When the gas-phase ion-pair formation e⁻ + TaCl5(OH2) → TaCl5⁻ + H2O⁺ + e⁻ is calculated with r2SCAN-D4//ωB97X-D3(BJ) (remark: not checked against measurements), the thermodynamic threshold energy at 0 K is 10.73 eV.
We ran ωB97M-V//ωB97X-D3(BJ) on the gas-phase dissociative ionization e⁻ + HfF4(OMe2) → HfF3(OMe2)⁺ + F + 2 e⁻ (remark: not checked against measurements) and found that its thermodynamic threshold energy at 0 K is 12.61 eV.
When dissociative electron ionisation of an isolated HfF3(OH) molecule into HfF3⁺, neutral OH and 2 outgoing electrons is calculated with CCSD(T)//ωB97X-D3(BJ) (remark: not checked against measurements), the thermodynamic threshold energy at 0 K is 13.85 eV.
We ran ωB97M-V//ωB97X-D3(BJ) on the gas-phase dissociative ionization e⁻ + TiEtCl3 → TiEtCl2 + Cl⁺ + 2 e⁻ (remark: not checked against measurements) and found that its thermodynamic threshold energy at 0 K is 17.06 eV.
We ran B2GP-PLYP-D3(BJ)//ωB97X-D3(BJ) on the gas-phase dissociative ionization e⁻ + TiCl(NMe2) → TiCl + NMe2⁺ + 2 e⁻ (remark: not checked against measurements; a ground state's spin is unsure; the ion is taken intact, though it has a lower isomer) and found that its thermodynamic threshold energy at 0 K is 12.44 eV.
We ran r2SCAN-D4//ωB97X-D3(BJ) on dissociative electron ionisation of an isolated AuCl(N2) molecule into AuCl⁺, neutral N2 and 2 outgoing electrons (remark: not checked against measurements) and found that its thermodynamic threshold energy at 0 K is 11.76 eV.
We ran ωB97M-V//ωB97X-D3(BJ) on the gas-phase electron-impact dissociative ionization GeHF3 + e⁻ → H⁺ + GeF3 + 2e⁻ (remark: not checked against measurements) and found that its thermodynamic threshold energy at 0 K is 17.02 eV.
We ran PBE0-D3(BJ)//ωB97X-D3(BJ) on the SiFBr2⁺ + F + 2e⁻ channel in electron ionization of gaseous SiF2Br2 (remark: not checked against measurements) and found that its thermodynamic threshold energy at 0 K is 14.35 eV.
We ran CCSD(T)//ωB97X-D3(BJ) on the WH2F2⁺ + F + 2e⁻ channel in electron ionization of gaseous WH2F3 (remark: not checked against measurements) and found that its thermodynamic threshold energy at 0 K is 13.00 eV.
We ran CCSD(T)//ωB97X-D3(BJ) on the gas-phase dissociative ionization e⁻ + AlH(SiH3) → Al(SiH3)⁺ + H + 2 e⁻ (remark: not checked against measurements) and found that its thermodynamic threshold energy at 0 K is 9.59 eV.
When the gas-phase dissociative ionization e⁻ + Si(OMe)3(OtBu) → Si(OMe)3⁺ + OtBu + 2 e⁻ is calculated with ωB97M-V//ωB97X-D3(BJ) (remark: not checked against measurements), the thermodynamic threshold energy at 0 K is 11.44 eV.
We ran r2SCAN-D4//ωB97X-D3(BJ) on the gas-phase dissociative ionization e⁻ + Mo(MeCp)(CO)(NO) → Mo(MeCp)(CO)⁺ + NO + 2 e⁻ (remark: not checked against measurements) and found that its thermodynamic threshold energy at 0 K is 10.03 eV.
When the gas-phase electron-impact dissociative ionization Sn(SH)3 + e⁻ → SH⁺ + Sn(SH)2 + 2e⁻ is calculated with B2GP-PLYP-D3(BJ)//ωB97X-D3(BJ) (remark: not checked against measurements), the thermodynamic threshold energy at 0 K is 11.48 eV.
We ran B2GP-PLYP-D3(BJ)//ωB97X-D3(BJ) on the gas-phase ion-pair formation e⁻ + GeMe3(CH2tBu) → GeMe2(CH2tBu)⁺ + CH3⁻ + e⁻ (remark: not checked against measurements) and found that its thermodynamic threshold energy at 0 K is 9.39 eV.
We ran B2GP-PLYP-D3(BJ)//ωB97X-D3(BJ) on the W(NH2)⁻ + Cl dissociation channel of electron attachment to an isolated WCl(NH2) molecule (remark: not checked against measurements; a ground state's spin is unsure) and found that its thermodynamic threshold energy at 0 K is 4.16 eV.
When the gas-phase dissociative electron attachment e⁻ + GaMe2(CH2Ph) → GaMe(CH2Ph)⁻ + CH3 is calculated with PBE0-D3(BJ)//ωB97X-D3(BJ) (remark: not checked against measurements), the thermodynamic threshold energy at 0 K is 1.79 eV.
We ran r2SCAN-D4//ωB97X-D3(BJ) on the dipolar dissociation (DD) channel e⁻ + SiHFCl2 → H⁻ + [SiFCl2]⁺ + e⁻ (gas phase) (remark: not checked against measurements) and found that its thermodynamic threshold energy at 0 K is 11.39 eV.
We ran B2GP-PLYP-D3(BJ)//ωB97X-D3(BJ) on dissociative electron ionisation of an isolated BCl3(OH2) molecule into BCl3⁺, neutral H2O and 2 outgoing electrons (remark: not checked against measurements) and found that its thermodynamic threshold energy at 0 K is 11.57 eV.
We ran CCSD(T)//ωB97X-D3(BJ) on the gas-phase dissociative electron attachment e⁻ + SnMe2(OH)2 → SnMe2(OH)⁻ + OH (remark: not checked against measurements) and found that its thermodynamic threshold energy at 0 K is 2.22 eV.
When the gas-phase ion-pair formation e⁻ + Ru(PMe3) → Ru⁻ + PMe3⁺ + e⁻ is calculated with B2GP-PLYP-D3(BJ)//ωB97X-D3(BJ) (remark: not checked against measurements; spin-contaminated; an atom's spin-orbit lowering may be too small), the thermodynamic threshold energy at 0 K is 8.43 eV.
We ran r2SCAN-D4//ωB97X-D3(BJ) on the gas-phase dissociative ionization e⁻ + Ga(OiPr) → Ga + OiPr⁺ (rearranged) + 2 e⁻ (remark: not checked against measurements) and found that its thermodynamic threshold energy at 0 K is 9.71 eV.
When the THF-loss channel leading to Ni(CO)3⁻ in gas-phase DEA to Ni(CO)3·THF (thf: tetrahydrofuran) is calculated with B2GP-PLYP-D3(BJ)//ωB97X-D3(BJ) (remark: not checked against measurements; spin-contaminated), the thermodynamic threshold energy at 0 K is -0.10 eV.
We ran r2SCAN-D4//ωB97X-D3(BJ) on the gas-phase dissociative electron attachment e⁻ + Ta(allyl)Cl4 → TaCl4 + allyl⁻ (remark: not checked against measurements) and found that its thermodynamic threshold energy at 0 K is 1.40 eV.
When the S2⁻ + S dissociation channel of electron attachment to an isolated S3 molecule (parent molecule: trisulfur) is calculated with CCSD(T)//ωB97X-D3(BJ) (remark: not checked against measurements; spin-contaminated), the thermodynamic threshold energy at 0 K is 0.83 eV.